CuBe2GaTe4 (I-4) by r2SCAN+rVV10 → compression modulus 60 GPa
LuAgSe2 (P212121) by hybrid DFT (HSE06) → formation energy -1.35 eV atom⁻¹
Rb2LiGaF6 (#166) by DD-RSH-CAM with spin-orbit coupling → computed band-gap energy 13.21 eV
FeCo5Ga2 (#139) by r2SCAN+DMFT at 600 K with a fixed double counting → change in resistivity ρ on lowering the assumed scattering rate from Γ to Γ/10 7 %, paramagnetic-state power factor at 600 K from dynamical mean-field theory 0.0 μW/(cm K²), paramagnetic DMFT electronic thermal conductivity at 600 K 10.6 W/(m·K)
Mn5Ge (#65) by DFT (r2SCAN) → formation energy -0.09 eV atom⁻¹
Li2CdO2 (#164) by hybrid DFT (HSE06) → computed band-gap energy 3.64 eV
Ta3O8 (2 0 1) (#51) by DFT (r2SCAN) → γ_surf 0.65 J/m^2
BiSbS3 (1 0 0) (#62) by r2SCAN+rVV10 → VBM depth below vacuum 5.81 eV
rutile CrO2 (#136) by r2SCAN+U → density 4.90 g/cm3, energy relative to the most stable decomposition products -26 meV per atom, DOS at the Fermi level 0.14 per eV per atom; vs expt.: density 4.89 g/cm³ (tetragonal, 298 K)
Fe5Zn4 (I4/mmm) by DFT (r2SCAN) → max. atomic moment 2.81 Bohr magnetons, spontaneous magnetization 1.35 T, absolute DOS spin polarization at E_F 42 %, ferromagnetic stabilization energy relative to the lowest competing magnetic order 97 meV per magnetic atom
LiNiNbO4 (#91) by r2SCAN+U → shear modulus μ 53 GPa, E 138 GPa
AlSiS (#166) by r2SCAN+rVV10 → r2SCAN-BTE κ_l ∥ a at room temperature 41.86 W/(m·K), κ_L along b at room temperature (r2SCAN, phonon BTE) 41.86 W/(m·K), c-axis lattice thermal conductivity at room temperature from the Boltzmann transport equation with r2SCAN 3.30 W/(m·K), thermal-conductivity-weighted median phonon mean free path at room temperature from r2SCAN BTE calculations 78.7 nm, isotope-pure κ_ph at room temperature, averaged over directions (BTE, r2SCAN) 29.59 W/(m·K), relative weight of four-phonon processes in the scattering of heat-conducting phonons at room temperature (r2SCAN Boltzmann transport) 7.1 %
NdTbS3 (#62) by DFT (r2SCAN) → mean atomic volume 22.9 Å³/atom
Cs4BaI5 (10-14) (#166) by DFT (r2SCAN) → γ_surf 0.13 J/m^2
CsCd4As3 (#123) by evGW0 from r2SCAN → lowest direct quasiparticle bandgap at the evGW₀ level 0.94 eV
As2Se2S (#12) by r2SCAN+rVV10 → r2SCAN-BTE κ_l ∥ a at room temperature 0.62 W/(m·K), κ_L along b at room temperature (r2SCAN, phonon BTE) 2.76 W/(m·K), c-axis lattice thermal conductivity at room temperature from the Boltzmann transport equation with r2SCAN 0.80 W/(m·K), thermal-conductivity-weighted median phonon mean free path at room temperature from r2SCAN BTE calculations 8.1 nm, isotope-pure κ_ph at room temperature, averaged over directions (BTE, r2SCAN) 1.39 W/(m·K), relative weight of four-phonon processes in the scattering of heat-conducting phonons at room temperature (r2SCAN Boltzmann transport) 17.8 %
Ba2Sr3Pd (Cmcm) by DFT-PBEsol → mean atomic volume 44.6 Å³/atom
Sc3IrSi3 (C2/m) by r2SCAN, with independent particles → extinction coefficient k of the film at 365 nm 2.34, real part of the film's complex refractive index at 365 nm 2.65
RhAs2 (P21/c) by r2SCAN, Reuss's bound at 300 K → B_R (300 K, r2SCAN) 141.0 GPa
Cu4HfSe4 (#121) by perturbation theory (r2SCAN) → clamped-ion permittivity ε_∞ used for AMSET transport calculations 8.2
Mg2ZnO3 (#71) by hybrid DFT (HSE06) → net magnetic moment μ 0.00 Bohr magnetons per atom
arsenopyrite-type RuAsS by r2SCAN+rVV10 → density 7.15 g/cm3, energy relative to the most stable decomposition products -17 meV per atom, E_coh 4.90 eV atom⁻¹; vs expt.: density 7.08 g/cm³ (ruarsite)
Y3Ni4Zn2 (#38) by r2SCAN+rVV10 → computed band-gap energy 0.00 eV
LiY3Te4 (#139), wavelength: 633, thickness: 10 by DFT-PBEsol → colour coordinate a* 1, b* value -9, chroma √(a*² + b*²) 9, integrated solar absorptance A_sol of an optically flat surface 62 %, daylight transmittance at a film thickness of 10 nm 64 %, hyperbolic bandwidth 0.19 eV